According to r2SCAN+SOC, neutral Cu on the Zn site (Cu_Zn) (site 1 of 2) in AgCuZn₂ (space group I4̄m2, #119) (36-atom cell, μi = μi(pure element)) has an E_form of 0.2 eV.
According to optB88-vdW, a neutral missing Te atom (V_Te) in TaPd₆Te (space group P4/mmm, #123) (32-atom cell, μi = μi(pure element)) (remark: doubtful: it includes the strain energy of another functional's geometry) has an E_form of 0.7 eV.
According to rVV10, a neutral O vacancy in ReOCl4 (space group I4) (30-atom cell, from the pure elements) (remark: doubtful) has an E_form of 2.9 eV.
At the HSE06 level, a neutral missing Ni atom (V_Ni) (next to 4 Fe, 2 Ni, 2 Pd and 4 Pt) in Fe₃Pt₄PdNi₄ (space group Pm, #6) (24-atom cell, μi = μi(pure element)) (remark: doubtful: it includes the strain energy of another functional's geometry) shows an E_form of 1.6 eV.
At the r2SCAN+SOC level, a neutral missing Pt atom (V_Pt) (4-fold site) in LaPt₆Ge₃Si (space group P6̄m2, #187) (33-atom cell, μi = μi(pure element)) (remark: doubtful: it includes the strain energy of another functional's geometry) shows an E_form of 0.9 eV.
According to MACE-MPA-0 (machine-learned potential), a neutral O interstitial defect (Oᵢ) in Sn₂GeSi (space group Cm, #8) (24-atom cell, μi = μi(pure element)) has an E_form of -2.2 eV.
According to PBEsol, neutral Ru on the Zn site (Ru_Zn) (site 3 of 4) in Ru₂CuZn₉ (space group P4/mmm, #123) (48-atom cell, μi = μi(pure element)) has an E_form of 1.4 eV.
At the r2SCAN level, neutral Nb on the Fe site (Nb_Fe) in Nb₄FeP (space group P4/mcc, #124) (24-atom cell, μi = μi(pure element)) shows an E_form of 2.2 eV.
At the r2SCAN level, neutral Ti on the Ta site (Ti_Ta) (next to 12 Co, 2 Ta and 2 Ti) in TiTa₂NbCo₈ (space group Pmm2, #25) (24-atom cell, μi = μi(pure element)) (remark: doubtful) shows an E_form of -0.4 eV.
According to r2SCAN+rVV10, a neutral missing O atom (V_O) (next to 1 Sn and 2 Zn) in Sn₂ZnO₃ (space group Pmn2₁, #31) (24-atom cell, μi = μi(pure element)) has an E_form of 4.0 eV.
According to r2SCAN, neutral Zn on the Rh site (Zn_Rh) in RhAg₃Zn₄ (space group P4/mmm, #123) (32-atom cell, μi = μi(pure element)) (remark: doubtful) has an E_form of 1.0 eV.
According to PBEsol, a neutral Al interstitial in HfZr3Al2C2 (space group P3m1) (32-atom cell, from the pure elements) has an E_form of -0.8 eV.
According to PET-OMAD-S (machine-learned potential), a neutral missing Y atom (V_Y) in YPd₅Ga (space group P4/mmm, #123) (28-atom cell, μi = μi(pure element)) has an E_form of 5.3 eV.
At the SevenNet-0 (machine-learned potential) level, neutral Ga on the P site (Ga_P) (site 1 of 3) in Ga₄P₃As (space group Cc, #9) (32-atom cell, μi = μi(pure element)) shows an E_form of 1.5 eV.
According to PET-OMat-S (machine-learned potential), a neutral Mg vacancy (site 2 of 2) in Mg3Cd3Zn2Se8 (space group P-4) (32-atom cell, from the pure elements) has an E_form of 4.4 eV.
According to PET-OMAD-S (machine-learned potential), neutral Au on the Sn site (Au_Sn) (next to 2 Sn) in Sr₃AuSn₃ (space group P1̄, #2) (28-atom cell, μi = μi(pure element)) has an E_form of 0.4 eV.